Calculated properties

monoclinic HfO2, S_O–Sr_Hf, charge +1, spin 1/2, on the O site with 3 Hf at a mean 2.08 Å, about C1 symmetry, nucleus: S with 2 O at 1.66 to 2.03 Å, 3 Hf at 2.49 to 3.31 Å and 1 Sr at 2.74 Å, part of the defect and with the most spin by DD-PBE0 on HSE06 geometries (remark: this charge is never the stable one; the isotropic part lacks core polarization) => isotropic ³³S hyperfine constant 204 MHz, dipolar part T of the ³³S hyperfine tensor (A∥ = A_iso + 2T) 51.3 MHz
amorphous In-Ga-Zn oxide (In:Ga:Zn = 1:3:6), In atom (neighbours O at 2.06, 2.10, 2.14, 2.14 and 2.18 Å; nearest metal Zn at 3.01 Å), defect-free, quenched sample 7 by LAK ΔSCF on r2SCAN geometries (remark: not checked against measurements; a learned potential made the glass) => EB(In 3d) − ⟨EB(In 3d, defect-free film)⟩ 0.03 eV
otherwise H-covered Si(110), reaction C2H4(g) → C2H4* (addition to dangling bonds; one C atom bonds to each site) at two top atoms that face each other across a trough (bare Si and bare Si), 1.25 nm² cell by transition-state theory on r2SCAN+rVV10 (remark: this method missed its lab check on barriers; the saddle may be that of another motion) => log10(k/s⁻¹) from the adsorbed state at 800 °C 10.4, log10(k/s⁻¹) from the adsorbed state at 1000 °C 10.7
α-Al2O3 (space group R-3c), La on Al's site next to Zr on Al's site, charge +2, spin 1/2, about C1 symmetry, nucleus: O with 4 Al at 1.85 to 1.97 Å, 2.58 Å from the atom with the most spin by HSE06 => ¹⁷O isotropic hyperfine coupling constant -3.51 MHz, anisotropic ¹⁷O hyperfine coupling constant b (A∥ = a + 2b) -4.84 MHz, ¹⁷O quadrupole coupling constant 2.14 MHz, quadrupole asymmetry parameter 0.54, spin density integrated over the atom's Voronoi cell 0.025 electrons, spin-up minus spin-down s occupation in the atom's PAW sphere 0.001 electrons
amorphous phase of In-Ga-Zn-O with 3:2:1 cation stoichiometry, In atom (neighbours O at 2.06, 2.17, 2.19, 2.26, 2.28 and 2.34 Å; nearest metal Zn at 3.19 Å; 4.65 Å from the defect) at an O vacancy with one H 3.3 Å away (charge 0; as H on metal; the missing O was bonded to 1 Ga and 3 Zn; the metals nearest to the vacant site are Ga at 1.7 Å, In at 1.9 Å, Zn at 2.2 Å, Ga at 3.3 Å and In at 3.8 Å) by r2SCAN (remark: not checked against measurements; a learned potential made the glass; this method's Ga and In couplings were 30 to 70% too small in two measured radicals; the isotropic part lacks core polarization; this form is never the stable one in HSE06) => isotropic hyperfine constant A_iso of ¹¹⁵In 50.9 MHz, ¹¹⁵In hyperfine interaction along the principal axis of weakest coupling 48.5 MHz, A_mid(¹¹⁵In) (hyperfine principal value of intermediate magnitude) 48.7 MHz, ¹¹⁵In hyperfine interaction along the principal axis of strongest coupling 55.7 MHz
an N vacancy near the interface of SiO2 on the polar faces of Al0.25Ga0.75N, 5.9 Å into the Al0.25Ga0.75N from interface 2, the N face, (000-1), of Al0.25Ga0.75N against SiO2, total charge +2, reaction: H in the N vacancy → the vacancy + H on a nearby anion by r2SCAN (remark: one path at one site in one model; not checked against measurements) => forward energy barrier 2.36 eV
amorphous Ga-Zn oxide (Ga:Zn = 1:5), O atom (bonded to 3 Ga; 2.70 Å from the defect) at an O vacancy (charge 0; the missing O was bonded to 2 Ga and 1 Zn; nearest metals Ga at 1.5 Å, Ga at 1.5 Å, Zn at 2.1 Å, Zn at 3.0 Å and Zn at 3.4 Å) by HSE06 on r2SCAN geometries (remark: such values missed their lab check; a learned potential made the glass) => NQCC C_Q for ¹⁷O 6.28 MHz
amorphous In-Ga-Zn oxide (In:Ga:Zn = 2:1:1), O atom (neighbours Zn at 1.93 Å (which has 4 O), In at 2.09 Å (6 O), In at 2.13 Å (5 O); 2.51 Å from the defect) at an O vacancy with one H 2.6 Å away (charge -1; as H on metal; the missing O was bonded to 2 In and 2 Zn; the metals nearest to the vacant site are Zn at 1.6 Å, In at 1.9 Å, In at 2.1 Å, Zn at 2.5 Å and Zn at 3.5 Å) by LAK ΔSCF on r2SCAN geometries (remark: not checked against measurements; a learned potential made the glass; metals trap two of the electrons, and in HSE06 such forms are almost never as stable as charge +1; without the cell's charged background, about 0.2 eV higher per unit of positive charge) => EB(O 1s) − ⟨EB(O 1s, defect-free film)⟩ -0.65 eV
Cl transfer to the surface (SiHCl3* → SiHCl2* + Cl*) on the Si-terminated (112) slab of tetragonal MoSi2 with a preadsorbed F layer of 14.5 atoms nm⁻², in-plane cell area 1.24 nm² by rev-vdW-DF2 (remark: not checked against measurements; the surface itself rearranges; the layer rearranges into a higher form than its reference, and a lower one may exist; an adsorbed state may be short-lived; the layer has a lower arrangement that the search missed; may include a further rebuilding of the surface) => surface reaction energy ΔE, each adsorbate in its own cell 0.70 eV
GaN, Cd_Ga–Li_i, most favourable atomic arrangement for each defect charge by HSE06 (remark: not checked against measurements) => lowest principal value of the force dipole tensor at defect charge q = 0 (positive when it dilates the crystal) 14.8 eV, P2 (q = 0), elastic dipole tensor eigenvalue with P1 ≤ P2 ≤ P3 (positive for expansion) 15.6 eV, P1 in the 0 charge state (elastic dipole principal values ordered P1 ≥ P2 ≥ P3, positive for dilatation of the crystal) 16.2 eV
NiF2(110), ligand transfer F* + AlCl(CH3)2 → Cl* + AlF(CH3)2, which hands Cl to a top Ni atom (originally bonded to 5 F), 1.20 nm² cell by r2SCAN+rVV10 (remark: the ligand ends on another atom) => Cl···Ni distance in the product between the atoms meant to bond 3.65 Å
α-cristobalite SiO2(101) with 4.9 single Si-OH groups per nm², reaction O-WCl4* + ZnEt2 → O-WEtCl3* + ZnEtCl (ligand swap with a co-reactant; following O-H* + WCl5 → O-WCl4* + HCl; the grafted W is bonded to one O and one OH of the surface), A = 1.63 nm² per surface cell by r2SCAN+rVV10 (remark: not checked against measurements) => activation barrier relative to the adsorbed state 0.23 eV, ETS relative to separated reactants -0.57 eV, reverse activation energy from the adsorbed products 0.97 eV, overall reaction barrier, maximum energy rise from any state to a subsequent state, including product desorption 0.90 eV
tetragonal P4mm KNbO3(001) slab between two TiN(001) contacts held at the same potential, 16 cation planes thick, ending in NbO2 below and KO above, rock-salt TiN strained to fit the film, started as one domain, polarized toward the top interface, polarity named as it started by r2SCAN+rVV10 (remark: the same calculation in HSE06 missed its lab check; the electrode is strained by up to 6.0%; the film split into two opposed domains, so its polarization and field are only means; carriers spilled into the film in r2SCAN+rVV10, so barriers and fields reflect a pinned band edge, not the interface; rough, as the potential in the film isn't linear) => n-type Schottky barrier with polarisation pointing away from the interface -0.31 eV, electron barrier height for polarization directed toward the interface -0.62 eV, p-type Schottky barrier with polarisation pointing away from the interface 2.23 eV, Φp (P pointing toward the interface) 2.54 eV
reactant complex (RC) for the ligand-exchange reaction AlH(CH3)2 + TiCl4 → AlH(CH3)Cl + Ti(CH3)Cl3 in the gas phase, multiplicity: singlet by PBE0-D3(BJ)//ωB97X-D3(BJ) (remark: not checked against measurements) => H_rel (298 K, separated reactants as zero) -88.5 kJ mol⁻¹
2H-MoTe2 (P63/mmc) with a substitutional Hf_Mo density of 5.4×10²⁰ cm⁻³ (4.17% of the Mo sublattice), bulk layered host, neutral dopants in periodic supercell geometry, lattice held at undoped r2SCAN+rVV10 values, site sym. mm2, w/o SOC by LAK on r2SCAN+rVV10 geometries (remark: not checked against measurements; another form is close in energy, and other methods may prefer it) => shift of the lowest majority-spin component of the split CBM relative to the undoped CBM -0.281 eV, spectral weight of the lowest sublevel of the split conduction band edge (majority spin) 12 %, dopant-induced energy shift of the second-lowest level arising from conduction-band-edge splitting in the majority-spin channel -0.014 eV, spectral weight of the second-lowest level into which the conduction band edge splits, majority spin 24 %, majority-spin doping-induced shift of the third-lowest split conduction band edge level 0.051 eV, majority-spin weight of the third-lowest level split from the CBM 52 %
reaction Ti(CH3)2Cp2(g) + 11 AlH3(N(CH3)3)(g) → Al3Ti(s) + AlCp(g) + 7 AlH2(CH3)(g) + 11 N(CH3)3(g) + 9/2 H2(g) by ωB97M-V with measured sublimation enthalpies and rev-vdW-DF2's formation energy of the solid (remark: this method missed its lab check) => ΔH_298K for the reaction 5.11 eV
Ir (space group Fm-3m, No. 225), (650) slab, unreconstructed (110) vicinal by LDA on rescaled PBEsol geometries (remark: not checked against measurements) => work function φ 5.27 eV; vs measured: Ir (fcc, Fm-3m): work function 5.3 eV (polycrystal)
CaF2 (space group Fm-3m), Y on Ca's site next to a vacancy of F, in its lowest form at each charge by r2SCAN (remark: not checked against measurements) => relaxation volume ΔV_rel of the 0 charge state 3.1 Å^3, slope of the defect formation energy versus biaxial strain in the (001) plane (tensile positive) for charge state 0 -25 meV/%, strain sensitivity of the defect formation energy under [110] uniaxial tensile stress, signed minimum over orientations (q = 0) -9 meV/%, rate of change of the formation energy with uniaxial-stress tensile strain along [110], q = 0, highest value over orientations -3 meV/%
reactant complex of the gas-phase abstraction Pt(MeCp)(CH3)3 + O → Pt(cyclo[C(CH2)CHCHCHCH])(CH3)3 + OH, triplet multiplicity by ωB97M-V//ωB97X-D3(BJ) (remark: not checked against measurements) => H_rel (298 K, separated reactants as zero) -45.3 kJ mol⁻¹
pseudomorphic Si0.5Ge0.5 layer on the Si(001) substrate, Ge atom (bonded to 2 Si at 2.40 to 2.41 Å and 1 Ge at 2.58 Å; 2.1 Å from the defect's centre; 2.2 Å into the Si0.5Ge0.5 from the interface) at a Ge vacancy (charge 0; 0.7 Å into the Si0.5Ge0.5 from the interface) in a stack by PBEsol ΔSCF on HSE06 geometries (remark: atoms' shifts narrowly missed their lab check; one small model of the interface; includes a wider rearrangement of the stack; atoms move off their sites) => ΔEB(Ge 2p) with respect to the mean EB inside the Si0.5Ge0.5 without the defect -0.21 eV, initial-state contribution to the Ge 2p core-level shift relative to the mean line position inside defect-free Si0.5Ge0.5 0.06 eV, total Ge 2p BE shift minus its initial-state part (ref. mean line inside defect-free Si0.5Ge0.5) -0.27 eV
amorphous phase of In-Ga-Zn-O with 1:1:2 cation stoichiometry, Zn atom (bonded to 4 O; 2.42 Å from the defect) at interstitial H (charge -1; as a hydroxyl; nearest metals Zn at 2.4 Å, In at 2.6 Å, In at 2.7 Å, Ga at 2.9 Å and Zn at 2.9 Å) by LAK on r2SCAN geometries (remark: such values missed their lab check; a learned potential made the glass; it may ionize in a larger cell; metals trap two of the electrons, and in HSE06 such forms are almost never as stable as charge +1; includes a lasting rearrangement of the glass) => electric quadrupole interaction constant C_Q(⁶⁷Zn) -16.6 MHz
a-Si:H supercell of composition H12Si108 (hydrogen atomic fraction 10%), reaction Si-H + H2S → Si-SH + H2 of one molecule with one Si-H bond, chosen typical bond 1.49 Å, attacked Si 1×H + 3×Si, leaving H 1×Si by r2SCAN on r2SCAN+rVV10 geometries (remark: barely checked against measurements; a learned potential made the glass; other bonds change too; some cells of the glass have a lower form; probably about 0.2 eV too low, to judge by coupled cluster on molecules) => transition-state energy relative to the gas-phase molecule and pristine glass 2.35 eV
pristine (101) facet of anatase TiO2, C atom (bonded to 3 H and Al; one of 2 alike) of intact adsorbed AlMe2(OiPr), coverage = 0.86/nm2 by r2SCAN ΔSCF on r2SCAN+rVV10 geometries (remark: its lab check passed, but had no case like this) => BE(C 1s) relative to E_vac of the surface prior to adsorption (single-line experimental calibration) 288.43 eV
ZnMgSe2 (space group P-4m2, No. 115), Au_Mg center, ordered alloy by HSE06 (remark: a lower state may be missing) => spectral width of the emission at room temperature (e⁻ capture, initial q = 0) 0.29 eV